compound	system	theory	remark	thermochemical threshold at 0 K [eV]
gas-phase ion-pair formation e⁻ + PMe2(iPr) → PMe2⁻ + iPr⁺ + e⁻	-	B2GP-PLYP-D3(BJ)//ωB97X-D3(BJ)	not checked against measurements	9.65
the gas-phase dissociative electron attachment e⁻ + SiHFI → SiHF⁻ + I	-	PBE0-D3(BJ)//ωB97X-D3(BJ)	not checked against measurements	1.27
the gas-phase dissociative electron attachment e⁻ + SiMe3(dmp) → SiMe3 + dmp⁻	dmp: 3-dimethylaminopropyl	r2SCAN-D4//ωB97X-D3(BJ)	not checked against measurements	3.59
the gas-phase dissociative electron attachment e⁻ + BCl2(OPh) → BCl(OPh) + Cl⁻	-	r2SCAN-D4//ωB97X-D3(BJ)	not checked against measurements	1.43